Simulation summary

lone Ca atom on a substrate-free pristine 1T-PtS$_2$ single layer / r2SCAN+rVV10 (remark: this method missed its lab check) / binding energy (at its deepest site, against the free atom, positive if bound): 3.28 eV / energy relative to the free atom (at the transition state for passing through): 0.11 eV / energy relative to bulk Ca (at its deepest site): -1.05 eV / energy relative to bulk Ca (at the transition state for passing through): 2.35 eV
one Li atom on free-standing monolayer 1T-PtS2 with two S vacancies, one in each face and as close as they can be / RPBE on r2SCAN+rVV10 geometries (remark: the same calculation in r2SCAN+rVV10 missed its lab check; the empty opening is metastable) / binding energy (at its deepest site, against the free atom, positive if bound): 2.70 eV / energy relative to the free atom (at the transition state for passing through): -1.26 eV / energy relative to an adatom on the pristine sheet (at its deepest site): -0.86 eV / energy relative to an adatom on the pristine sheet (at the transition state for passing through): 0.58 eV
cubic Cu (copper) (space group No. 225), complex formed by two interstitial carbon atoms, 108-site supercell / RPBE on rescaled r2SCAN geometries (remark: not checked against measurements) / binding energy (of the most stable configuration found, positive if they attract): 0.125 eV
Y (single atom) / free-standing pristine hexagonal SiO$_2$ bilayer / rev-vdW-DF2 on r2SCAN+rVV10 geometries (remark: the same calculation in r2SCAN+rVV10 missed its lab check) / binding energy (at its deepest site, against the free atom, positive if bound): 1.60 eV
one tin atom on an unsupported, defect-free monolayer of GaS / rev-vdW-DF2 on r2SCAN+rVV10 geometries (remark: the same calculation in r2SCAN+rVV10 missed its lab check) / binding energy (at its deepest site, against the free atom, positive if bound): 0.86 eV / energy relative to the free atom (at the transition state for passing through): 0.90 eV
lone Rh atom on a substrate-free pristine 1T-HfSe$_2$ single layer / rev-vdW-DF2 on r2SCAN+rVV10 geometries (remark: the same calculation in r2SCAN+rVV10 missed its lab check) / binding energy (at its deepest site, against the free atom, positive if bound): 4.68 eV
single Ir adatom on a free-standing pristine 1H-MoTe$_2$ monolayer / r2SCAN+rVV10 (remark: this method missed its lab check) / binding energy (at its deepest site, against the free atom, positive if bound): 5.40 eV / energy relative to the free atom (at the transition state for passing through): -3.13 eV / energy relative to bulk Ir (at its deepest site): 2.18 eV / energy relative to bulk Ir (at the transition state for passing through): 4.45 eV
lone Ga atom on a substrate-free pristine 1T-PtSe$_2$ single layer / rev-vdW-DF2 on r2SCAN+rVV10 geometries (remark: the same calculation in r2SCAN+rVV10 missed its lab check; may not be converged) / binding energy (at its deepest site, against the free atom, positive if bound): 2.38 eV / energy relative to the free atom (at the transition state for passing through): -0.06 eV
single Nb atom on freestanding pristine graphene / HSE06+rVV10 on r2SCAN+rVV10 geometries (remark: the same calculation in r2SCAN+rVV10 missed its lab check) / binding energy (at its deepest site, against the free atom, positive if bound): 1.20 eV / energy relative to the free atom (at the transition state for passing through): 6.01 eV
one Ca atom on free-standing monolayer 1H-WSe2 with two Se vacancies, one in each face and as close as they can be / RPBE on r2SCAN+rVV10 geometries (remark: the same calculation in r2SCAN+rVV10 missed its lab check) / binding energy (at its deepest site, against the free atom, positive if bound): 2.12 eV / energy relative to the free atom (at the transition state for passing through): 2.62 eV / energy relative to an adatom on the pristine sheet (at its deepest site): -2.06 eV / energy relative to an adatom on the pristine sheet (at the transition state for passing through): 2.68 eV
single Fe adatom on a free-standing h-BN monolayer containing a divacancy / r2SCAN+rVV10 (remark: this method missed its lab check) / binding energy (at its deepest site, against the free atom, positive if bound): 7.75 eV / energy relative to the free atom (at the transition state for passing through): -7.59 eV / energy relative to bulk Fe (at its deepest site): -2.87 eV / energy relative to bulk Fe (at the transition state for passing through): -2.71 eV / energy relative to an adatom on the pristine sheet (at its deepest site): -7.36 eV / energy relative to an adatom on the pristine sheet (at the transition state for passing through): -7.20 eV
one Na atom on free-standing monolayer 1H-MoS2 with a 21.8° tilt boundary of pentagons and heptagons, with Mo-Mo bonds / HSE06+rVV10 on r2SCAN+rVV10 geometries (remark: the same calculation in r2SCAN+rVV10 missed its lab check) / binding energy (at its deepest site, against the free atom, positive if bound): 3.06 eV / energy relative to the free atom (at the transition state for passing through): 1.53 eV / energy relative to an adatom on the pristine sheet (at its deepest site): -1.60 eV / energy relative to an adatom on the pristine sheet (at the transition state for passing through): 3.00 eV
cubic Al (aluminum) (space group No. 225), Co_Al + O_i defect complex, 108-site supercell, 4.41 Å apart, sharing 1 host neighbour, O beside 4 Al / PBEsol on rescaled r2SCAN geometries (remark: not checked against measurements; takes r2SCAN's k-mesh correction, which is too large for this functional; too high if the lone guest has a lower state with a moment; may not be converged with the k-mesh) / binding energy (positive if they attract): 0.050 eV
single Mg adatom on a free-standing pristine 1H-NbS$_2$ monolayer / rev-vdW-DF2 (remark: the same calculation in r2SCAN+rVV10 missed its lab check) / binding energy (at its deepest site, against the free atom, positive if bound): 2.90 eV / energy relative to the free atom (at the transition state for passing through): 1.21 eV / energy relative to bulk Mg (at its deepest site): -1.53 eV / energy relative to bulk Mg (at the transition state for passing through): 2.58 eV
lone lead adatom on suspended monolayer graphene with a subnanometre pore of one missing C6 ring, its 6 rim atoms replaced by oxygen / RPBE on r2SCAN+rVV10 geometries (remark: the same calculation in r2SCAN+rVV10 missed its lab check) / binding energy (at its deepest site, against the free atom, positive if bound): 0.06 eV / energy relative to an adatom on the pristine sheet (at its deepest site): -0.09 eV
single Ga adatom on a free-standing pristine 1H-MoTe$_2$ monolayer / RPBE on r2SCAN+rVV10 geometries (remark: the same calculation in r2SCAN+rVV10 missed its lab check) / binding energy (at its deepest site, against the free atom, positive if bound): 0.76 eV / energy relative to the free atom (at the transition state for passing through): 1.51 eV
single Pt atom on freestanding 1H-NbS$_2$ monolayer with one S vacancy in the top S layer / r2SCAN+rVV10 on rev-vdW-DF2 geometries (remark: this method missed its lab check; noisy, as this method makes the sheet falsely magnetic) / binding energy (at its deepest site, against the free atom, positive if bound): 5.91 eV / energy relative to the free atom (at the transition state for passing through): -3.46 eV / energy relative to an adatom on the pristine sheet (at its deepest site): -1.97 eV / energy relative to an adatom on the pristine sheet (at the transition state for passing through): 0.48 eV
In adatom on a free-standing graphene sheet with a C monovacancy edged by 3 N dopants, one on each rim site / rev-vdW-DF2 on r2SCAN+rVV10 geometries (remark: the same calculation in r2SCAN+rVV10 missed its lab check) / binding energy (at its deepest site, against the free atom, positive if bound): 3.77 eV / energy relative to the free atom (at the transition state for passing through): 1.52 eV / energy relative to an adatom on the pristine sheet (at its deepest site): -2.82 eV / energy relative to an adatom on the pristine sheet (at the transition state for passing through): 2.46 eV
free-standing monolayer 1H-MoS$_2$ with three empty S columns encircling one ring and one adsorbed Sb atom / r2SCAN+rVV10 (remark: this method missed its lab check) / binding energy (at its deepest site, against the free atom, positive if bound): 4.36 eV / energy relative to the free atom (at the transition state for passing through): -2.83 eV / energy relative to bulk Sb (at its deepest site): -1.57 eV / energy relative to bulk Sb (at the transition state for passing through): -0.04 eV / energy relative to an adatom on the pristine sheet (at its deepest site): -4.08 eV / energy relative to an adatom on the pristine sheet (at the transition state for passing through): -2.56 eV
one Sb atom on free-standing monolayer 1T-TiS2 with two S vacancies, one in each face and as close as they can be / r2SCAN+rVV10 (remark: this method missed its lab check; includes a lasting relaxation of the sheet; the empty opening is metastable) / binding energy (at its deepest site, against the free atom, positive if bound): 2.31 eV / energy relative to the free atom (at the transition state for passing through): -1.22 eV / energy relative to bulk Sb (at its deepest site): 0.48 eV / energy relative to bulk Sb (at the transition state for passing through): 1.57 eV / energy relative to an adatom on the pristine sheet (at its deepest site): -0.78 eV / energy relative to an adatom on the pristine sheet (at the transition state for passing through): 0.31 eV
single Zn atom on suspended single-layer 1T-ZrS$_2$ with one V_S in the top face / RPBE on r2SCAN+rVV10 geometries (remark: the same calculation in r2SCAN+rVV10 missed its lab check) / binding energy (at its deepest site, against the free atom, positive if bound): 0.39 eV / energy relative to the free atom (at the transition state for passing through): 1.65 eV / energy relative to an adatom on the pristine sheet (at its deepest site): -0.79 eV / energy relative to an adatom on the pristine sheet (at the transition state for passing through): 1.26 eV
individual Ta atom on a free-standing 1H-WS$_2$ membrane with a hole of one W atom and the six S atoms bonded to it / r2SCAN+rVV10 (remark: this method missed its lab check; includes a lasting relaxation of the sheet; the empty opening is metastable) / binding energy (at its deepest site, against the free atom, positive if bound): 9.93 eV / energy relative to the free atom (at the transition state for passing through): -9.49 eV / energy relative to bulk Ta (at its deepest site): -1.62 eV / energy relative to bulk Ta (at the transition state for passing through): -1.18 eV / energy relative to an adatom on the pristine sheet (at its deepest site): -7.58 eV / energy relative to an adatom on the pristine sheet (at the transition state for passing through): -7.14 eV
single W atom on freestanding 1T-SnS$_2$ monolayer with two S vacancies at nearest sites on opposite faces / HSE06+rVV10 on r2SCAN+rVV10 geometries (remark: the same calculation in r2SCAN+rVV10 missed its lab check; a lower state that displaces an atom of the sheet isn't counted) / binding energy (at its deepest site, against the free atom, positive if bound): 6.63 eV / energy relative to an adatom on the pristine sheet (at its deepest site): -2.04 eV
single Sc atom on free-standing monolayer 1H-WS$_2$ with a single W vacancy / rev-vdW-DF2 on r2SCAN+rVV10 geometries (remark: the same calculation in r2SCAN+rVV10 missed its lab check) / binding energy (at its deepest site, against the free atom, positive if bound): 10.44 eV / energy relative to an adatom on the pristine sheet (at its deepest site): -8.63 eV